DD-PBE0 on HSE06 geometries predicts that vanadium at the hafnium position in baddeleyite-type hafnium oxide (charge 0, spin 1/2, about C1 symmetry, nucleus: Hf with 7 O at 2.04 to 2.24 Å, 3.39 Å from the atom with the most spin) has a net spin on the atom (in its Voronoi cell) of 0.003 electrons.
rev-vdW-DF2 gives CHNH2/Mo5Si3(110) (Si-terminated) a shortest bond from adsorbate C to surface Si of 1.93 Å, a shortest bond from adsorbate N to surface Mo of 2.29 Å, a C-H bond length within the adsorbate of 1.10 Å, a C-N bond length within the adsorbate of 1.49 Å and a N-H bond length within the adsorbate of 1.03 Å.
RPBE-D3//r²SCAN+rVV10 gives adsorbed O3 on an unsupported MoSe2 monolayer (coverage 0.66 × 10¹⁴ cm⁻², molecular state) (remark: not checked against measurements; the gap nearly closes, so it's sensitive to the cell and method) an adsorption energy (negative if bound) of -0.26 eV.
DD-RSH-CAM gives titanium at the antimony position in BiSbTe3 (space group P2/m) (chemically ordered alloy) (remark: an unsure finite-size correction; spin-orbit coupling matters here, and is left out; less sure for a partly filled d or f shell; a charge may not be stable; this method missed its lab check) a transition level above valence band (0/-1) of 0.45 eV and a transition level below conduction band (0/-1) of 0.02 eV.
rev-vdW-DF2 predicts that the reaction Co(tmeda)Cl2(g) + 2/3 BH3(g) → Co(s) + CH3N(CH3)CHCHN(CH3)CH3(g) + 2/3 BCl3(g) + 2 H2(g) (tmeda: tetramethylethylenediamine) (remark: this method missed its lab check, putting depositions too far uphill) has an electronic reaction energy of 0.04 eV, a reaction free energy with each gas at 1 bar (200 °C) of -1.55 eV, a reaction free energy with each gas at 1 bar (300 °C) of -1.80 eV and a reaction free energy with each gas at 1 bar (400 °C) of -2.06 eV.
transition-state theory on HSE06-D3(BJ)//r²SCAN+rVV10 predicts that the reaction GeH3* → GeH2* + H* (decomposition of an adsorbed fragment; the group's H moves to a surface Si atom that is two bonds from its site) at the two atoms of one dimer (Si-GeH3 and Si-H) on otherwise clean silicon (001) surface with 2×1 periodicity and a single germanium atom immediately below the reaction site (2.36 nm² surface cell) (remark: r2SCAN+rVV10 missed its lab check on barriers; a lower path may exist; may be too high, as neighbouring dimers tilt alike at a saddle) has a log10 of the rate constant of crossing the barrier in s⁻¹ (400 °C) of 6.6, a log10 of the rate constant of crossing the barrier in s⁻¹ (600 °C) of 7.9, a log10 of the rate constant of crossing the barrier in s⁻¹ (800 °C) of 8.7 and a log10 of the rate constant of crossing the barrier in s⁻¹ (1000 °C) of 9.2.
RPBE//rev-vdW-DF2 gives *CHC(CF3)(O)O → *CHC(CF3)O + *O over Ir(100) (remark: the barrier may be too low, as DFT didn't follow the whole path) an activation barrier from the adsorbed reactant of 0.11 eV.
RPBE gives Au diffusing along the Cu(111)/TiN(111) CSL interface (Ti termination) (4:3 surface unit cells, twist angle 30°, in-plane strain in TiN of -2.4% and -2.4%) (remark: the same calculation in r2SCAN missed its lab check; an idealized interface) a migration barrier of the pair of substitutional Au and a vacancy on Cu sites (along [-101]) of 0.60 eV and a migration barrier of the pair of substitutional Au and a vacancy on Cu sites (along [1-21]) of 0.60 eV.